Simulation summary

## Al2Ga4N3P3 (P3m1), Cd_Ga (site 1 of 4), 1 in 12
r2SCAN meta-GGA results
remark: doubtful
net magnetic moment of the simulation cell (spin only): 0.036 μ_B
maximum spin magnetic moment on a single atom: 0.006 μ_B

## ZrO2 (C2/m), Y substituting for Zr (site 2 of 2), 12.5% Y
DFT (PBE) results
net magnetic moment of the simulation cell (spin only): 1 μ_B
maximum spin magnetic moment on a single atom: 0.409 μ_B

## ZrRbCsCl6 (F-43m), neutral V_Cs, 36-atom cell
DFT (PBEsol) results
net magnetic moment of the simulation cell (spin only): 0.957 μ_B
maximum spin magnetic moment on a single atom: 0.044 μ_B

## Al2NP (P3m1), Mg_Al (4-fold site), under +1% of biaxial strain in the (0001) plane (on the ordered crystal's own axes), 1 in 18
HSE06 hybrid DFT results
remark: doubtful
net magnetic moment of the simulation cell (spin only): 0.007 μ_B
maximum spin magnetic moment on a single atom: 0.001 μ_B

## Al6P2AsSb3 (Pmm2), Ru_Al (site 5 of 6), 1 in 24
DFT (PBEsol) results
remark: doubtful
net magnetic moment of the simulation cell (spin only): 0.995 μ_B

## AlInO3 (P63/mmc), Ti substituting for Al, 1 in 8
HSE06 hybrid DFT results
remark: doubtful
net magnetic moment of the simulation cell (spin only): 0.500 μ_B
maximum spin magnetic moment on a single atom: 0.344 μ_B

## Al4ZnMgO8 (F-43m), N_O (next to 3 Al and 1 Mg), 12.5% N
TPSS results
net magnetic moment of the simulation cell (spin only): 1 μ_B
maximum spin magnetic moment on a single atom: 0.551 μ_B

## GeSi2N4 (Pm), neutral V_N (site 8 of 8), 28-atom cell
DFT (PBE) results
remark: doubtful
net magnetic moment of the simulation cell (spin only): 0.499 μ_B
maximum spin magnetic moment on a single atom: 0.111 μ_B